Calculated properties

rutile TiO2 with 2 Al for Ti and 1 O vacancy in 16 formula units, lowest arrangement found, (101) film clamped to the lattice of RuO2, space group P1, the ideal rutile cell's axes | LDA (remark: the same calculation in PBEsol on the r2SCAN+rVV10 structure missed its lab check; the rutile cell can't hold a distortion that may lower it; for one orientation of the dopants) | high-frequency dielectric constant along a: 6.42 | electronic dielectric constant ε∞ along b: 6.24 | ε^∞_cc: 7.71
rutile TiO2, (001) film strained 50% of the way to the lattice of IrO2, space group P42/mnm, the ideal rutile cell's axes a ≤ b | LDA (remark: the same calculation in PBEsol on the r2SCAN+rVV10 structure missed its lab check) | high-frequency dielectric constant along a: 7.57 | electronic dielectric constant ε∞ along b: 7.57 | ε^∞_cc: 8.78
perovskite SrTiO3 with 7 Ba for Sr in 8 formula units, one quasi-random cell, stress-free, space group R3m, pseudocubic axes a ≤ b ≤ c | LDA (remark: the same calculation in PBEsol on the r2SCAN+rVV10 structure missed its lab check) | high-frequency dielectric constant along a: 6.31 | electronic dielectric constant ε∞ along b: 6.31 | ε^∞_cc: 6.31
rutile TiO2 with 2 Ga for Ti and 1 O vacancy in 8 formula units, lowest arrangement found, (101) film clamped to the lattice of MoO2, space group P1, the ideal rutile cell's axes | PBEsol on r2SCAN+rVV10 geometries (remark: this method missed its lab check; for one orientation of the dopants) | high-frequency dielectric constant along a: 5.43 | electronic dielectric constant ε∞ along b: 5.89 | ε^∞_cc: 6.75
SrHfO3 with the perovskite structure, (001) film at +2% biaxial strain, space group Pnma, pseudocubic axes a ≤ b | PBEsol on r2SCAN+rVV10 geometries (remark: this method missed its lab check) | high-frequency dielectric constant along a: 4.46 | electronic dielectric constant ε∞ along b: 4.46 | ε^∞_cc: 4.40
Al-substituted anatase TiO2 with 2 Al on the Ti sublattice and 1 vacancy on the O sublattice per 8 f.u., lowest arrangement found, (001) film at +2% biaxial strain, space group P-1, the ideal anatase cell's axes a ≤ b | LDA (remark: the same calculation in PBEsol on the r2SCAN+rVV10 structure missed its lab check) | high-frequency dielectric constant along a: 5.41 | electronic dielectric constant ε∞ along b: 5.44 | ε^∞_cc: 5.51
Be-substituted rocksalt MgO (8 Be_Mg per 16-f.u. cell), one quasi-random cell, stress-free, space group P1, pseudocubic axes a ≤ b ≤ c | LDA (remark: the same calculation in PBEsol on the r2SCAN+rVV10 structure missed its lab check; the rock-salt cell is probably only metastable) | high-frequency dielectric constant along a: 3.15 | electronic dielectric constant ε∞ along b: 3.10 | ε^∞_cc: 3.12
rutile TiO2 with 4 Al for Ti and 2 O vacancies in 12 formula units, lowest arrangement found, stress-free, space group Pmma, the ideal rutile cell's axes a ≤ b | LDA (remark: the same calculation in PBEsol on the r2SCAN+rVV10 structure missed its lab check) | high-frequency dielectric constant along a: 5.11 | electronic dielectric constant ε∞ along b: 5.11 | ε^∞_cc: 6.00
rutile TiO2 supercell (16 formula units) containing 1 oxygen vacancy and 2 Y substituting for Ti, lowest arrangement found, stress-free, space group P1, the ideal rutile cell's axes a ≤ b | PBEsol on r2SCAN+rVV10 geometries (remark: this method missed its lab check; the rutile cell is partly reconstructed; the rutile cell can't hold a distortion that may lower it) | high-frequency dielectric constant along a: 6.24 | electronic dielectric constant ε∞ along b: 6.18 | ε^∞_cc: 7.10
KNbO3 with the perovskite structure, (001) film at +3% biaxial strain, space group Amm2, pseudocubic axes a ≤ b | GGA-PBEsol (remark: the same calculation in PBEsol on the r2SCAN+rVV10 structure missed its lab check) | high-frequency dielectric constant along a: 4.77 | electronic dielectric constant ε∞ along b: 4.77 | ε^∞_cc: 5.57
(In, Cl) co-doped anatase TiO2 (2 In_Ti + 2 Cl_O in 8 f.u.), lowest arrangement found, stress-free, space group Cm, the ideal anatase cell's axes a ≤ b | PBEsol on r2SCAN+rVV10 geometries (remark: this method missed its lab check; the anatase cell is probably only metastable) | high-frequency dielectric constant along a: 5.18 | electronic dielectric constant ε∞ along b: 4.66 | ε^∞_cc: 5.02
perovskite KTaO3, (001) film at +2% biaxial strain, space group Amm2, pseudocubic axes a ≤ b | PBEsol on r2SCAN+rVV10 geometries (remark: this method missed its lab check) | high-frequency dielectric constant along a: 5.01 | electronic dielectric constant ε∞ along b: 5.01 | ε^∞_cc: 5.27
Be-doped anatase TiO2 (1 Be substituting for Ti and 1 interstitial Be per 8 formula units), lowest arrangement found, stress-free, space group P1, the ideal anatase cell's axes a ≤ b | PBEsol on r2SCAN+rVV10 geometries (remark: this method missed its lab check) | high-frequency dielectric constant along a: 6.16 | electronic dielectric constant ε∞ along b: 6.38 | ε^∞_cc: 5.54
perovskite SrTiO3 with 4 Ca for Sr in 8 formula units, one quasi-random cell, (001) film clamped to the lattice of SrMoO3, space group Pm, pseudocubic axes a ≤ b | GGA-PBEsol (remark: the same calculation in PBEsol on the r2SCAN+rVV10 structure missed its lab check; for one orientation of the dopants) | high-frequency dielectric constant along a: 5.28 | electronic dielectric constant ε∞ along b: 5.50 | ε^∞_cc: 5.83
Sn-doped rutile TiO2 (2 Sn replacing Ti in 8 formula units), one quasi-random cell, stress-free, space group P1, the ideal rutile cell's axes a ≤ b | LDA (remark: the same calculation in PBEsol on the r2SCAN+rVV10 structure missed its lab check) | high-frequency dielectric constant along a: 6.42 | electronic dielectric constant ε∞ along b: 6.41 | ε^∞_cc: 7.43
perovskite BaTiO3 with 1 Y for Ti and 1 Ta for Ti in 8 formula units, lowest arrangement found, stress-free, space group Cm, pseudocubic axes a ≤ b ≤ c | LDA (remark: the same calculation in PBEsol on the r2SCAN+rVV10 structure missed its lab check) | high-frequency dielectric constant along a: 5.62 | electronic dielectric constant ε∞ along b: 5.62 | ε^∞_cc: 5.31
perovskite-phase SrTiO3 with In occupying 1 of the Ti sites and F occupying 1 of the O sites in 4 formula units, lowest arrangement found, stress-free, space group P1, pseudocubic axes a ≤ b ≤ c | PBEsol on r2SCAN+rVV10 geometries (remark: this method missed its lab check) | high-frequency dielectric constant along a: 5.32 | electronic dielectric constant ε∞ along b: 4.88 | ε^∞_cc: 5.18
rutile TiO2 with 2 Al for Ti and 1 O vacancy in 16 formula units, lowest arrangement found, (110) film clamped to the lattice of MoO2, space group P1, the ideal rutile cell's axes a ≤ b | GGA-PBEsol (remark: the same calculation in PBEsol on the r2SCAN+rVV10 structure missed its lab check; the rutile cell can't hold a distortion that may lower it; for one orientation of the dopants) | high-frequency dielectric constant along a: 5.73 | electronic dielectric constant ε∞ along b: 5.72 | ε^∞_cc: 7.30
rutile TiO2 with 1 Ca for Ti and 1 O vacancy in 12 formula units, lowest arrangement found, stress-free, space group Pm, the ideal rutile cell's axes a ≤ b | LDA (remark: the same calculation in PBEsol on the r2SCAN+rVV10 structure missed its lab check; the rutile cell is partly reconstructed; the rutile cell can't hold a distortion that may lower it) | high-frequency dielectric constant along a: 6.52 | electronic dielectric constant ε∞ along b: 6.52 | ε^∞_cc: 7.55
anatase TiO2 supercell of 8 formula units with 2 Ti replaced by La and 2 H added interstitially, lowest arrangement found, stress-free, space group P-1, the ideal anatase cell's axes a ≤ b | LDA (remark: the same calculation in PBEsol on the r2SCAN+rVV10 structure missed its lab check; the anatase cell is partly reconstructed) | high-frequency dielectric constant along a: 5.59 | electronic dielectric constant ε∞ along b: 5.18 | ε^∞_cc: 4.97
TiO2 crystallized in the anatase phase, (100) film at -1% biaxial strain, space group Imma, the ideal anatase cell's axes | PBEsol on r2SCAN+rVV10 geometries (remark: this method missed its lab check) | high-frequency dielectric constant along a: 6.77 | electronic dielectric constant ε∞ along b: 6.98 | ε^∞_cc: 6.26
rutile TiO2 with 1 B for Ti and 1 Ta for Ti in 8 formula units, lowest arrangement found, stress-free, space group P1, the ideal rutile cell's axes a ≤ b | PBEsol on r2SCAN+rVV10 geometries (remark: this method missed its lab check) | high-frequency dielectric constant along a: 6.15 | electronic dielectric constant ε∞ along b: 6.33 | ε^∞_cc: 7.25
Ruddlesden-Popper Sr4Ti3O10 with 4 Ca for Sr in 2 formula units, lowest arrangement found, stress-free, space group Aea2, the ideal Ruddlesden-Popper cell's axes a ≤ b | PBEsol on r2SCAN+rVV10 geometries (remark: this method missed its lab check; the Ruddlesden-Popper cell can't hold tilts that may lower it) | high-frequency dielectric constant along a: 5.70 | electronic dielectric constant ε∞ along b: 5.70 | ε^∞_cc: 5.53
GeO2 with a rutile-type crystal structure, stress-free, space group P42/mnm, the ideal rutile cell's axes a ≤ b | PBEsol on r2SCAN+rVV10 geometries (remark: this method missed its lab check) | high-frequency dielectric constant along a: 4.24 | electronic dielectric constant ε∞ along b: 4.24 | ε^∞_cc: 4.55
rutile TiO2 supercell (8 formula units) containing 1 oxygen vacancy and 2 Sc substituting for Ti, lowest arrangement found, (101) film clamped to the lattice of RuO2, space group P1, the ideal rutile cell's axes | GGA-PBEsol (remark: the same calculation in PBEsol on the r2SCAN+rVV10 structure missed its lab check) | high-frequency dielectric constant along a: 5.96 | electronic dielectric constant ε∞ along b: 5.76 | ε^∞_cc: 6.46
perovskite BaTiO3 with 1 Ba replaced by Mg in a supercell of 8 formula units, stress-free, space group P4mm, pseudocubic axes a ≤ b ≤ c | PBEsol on r2SCAN+rVV10 geometries (remark: this method missed its lab check) | high-frequency dielectric constant along a: 6.01 | electronic dielectric constant ε∞ along b: 6.01 | ε^∞_cc: 5.24
(111)-oriented SrTiO3/CaTiO3 perovskite superlattice, 1 and 3 cation planes in turn, stress-free, space group P21, pseudocubic axes a ≤ b ≤ c | GGA-PBEsol (remark: the same calculation in PBEsol on the r2SCAN+rVV10 structure missed its lab check) | high-frequency dielectric constant along a: 6.28 | electronic dielectric constant ε∞ along b: 6.22 | ε^∞_cc: 6.22
perovskite SrTiO3 with 1 Ti replaced by Hf in a supercell of 4 formula units, (001) film at -3% biaxial strain, space group P4, pseudocubic axes a ≤ b | LDA (remark: the same calculation in PBEsol on the r2SCAN+rVV10 structure missed its lab check; for one orientation of the dopants) | high-frequency dielectric constant along a: 5.72 | electronic dielectric constant ε∞ along b: 5.72 | ε^∞_cc: 5.39
LaAlO3 with the perovskite structure, (111) film at -2% biaxial strain, space group C2/m, pseudocubic axes a ≤ b ≤ c | LDA (remark: the same calculation in PBEsol on the r2SCAN+rVV10 structure missed its lab check) | high-frequency dielectric constant along a: 4.73 | electronic dielectric constant ε∞ along b: 4.78 | ε^∞_cc: 4.78
RP-structured Ca3Hf2O7, stress-free, space group Cmc21, the ideal Ruddlesden-Popper cell's axes a ≤ b | LDA (remark: the same calculation in PBEsol on the r2SCAN+rVV10 structure missed its lab check) | high-frequency dielectric constant along a: 4.26 | electronic dielectric constant ε∞ along b: 4.26 | ε^∞_cc: 4.17
perovskite SrTiO3 with 3 Ba for Sr in 4 formula units, lowest arrangement found, (001) film at +2% biaxial strain, space group Pmm2, pseudocubic axes a ≤ b | LDA (remark: the same calculation in PBEsol on the r2SCAN+rVV10 structure missed its lab check; for one orientation of the dopants) | high-frequency dielectric constant along a: 5.77 | electronic dielectric constant ε∞ along b: 5.77 | ε^∞_cc: 6.29
Hf-doped rutile TiO2 (1 Hf replacing Ti in 8 formula units), (101) film clamped to the lattice of RuO2, space group P-1, the ideal rutile cell's axes | LDA (remark: the same calculation in PBEsol on the r2SCAN+rVV10 structure missed its lab check; for one orientation of the dopants) | high-frequency dielectric constant along a: 7.24 | electronic dielectric constant ε∞ along b: 6.97 | ε^∞_cc: 8.19